r2SCAN molecular dynamics run on clean (100) surface of Si0.5Ge0.5 with a p(2×2) arrangement of buckled dimers, recoil ejection of Ge from the surface, kick 50° from the outward normal at a random open azimuth to the Ge atom, which has 2 Ge-Ge and 1 Ge-Si bonds to the surface and is outermost, 1.22 nm² cell at 0 K, one trajectory after a recoil of 11.74 eV finished: instantaneous Ek of Ge in the surface-normal direction at 153.13 fs = 0.78 eV, instantaneous Ek of Ge in the surface-normal direction at 193.26 fs = 0.47 eV
r2SCAN molecular dynamics run on clean Ge(100)-p(2×2) with buckled dimers, recoil ejection of Ge from the surface, kick 25° from the outward normal at a random open azimuth to the Ge atom, which has 3 Ge-Ge bonds to the surface and is outermost, 1.28 nm² cell at 0 K, one trajectory after a recoil of 6.147 eV finished: instantaneous Ek of Ge in the surface-normal direction at 14.36 fs = 4.36 eV, instantaneous Ek of Ge in the surface-normal direction at 32.57 fs = 2.76 eV, instantaneous Ek of Ge in the surface-normal direction at 52.31 fs = 1.59 eV, instantaneous Ek of Ge in the surface-normal direction at 81.89 fs = 0.85 eV, instantaneous Ek of Ge in the surface-normal direction at 118.94 fs = 0.44 eV, instantaneous Ek of Ge in the surface-normal direction at 172.85 fs = 0.22 eV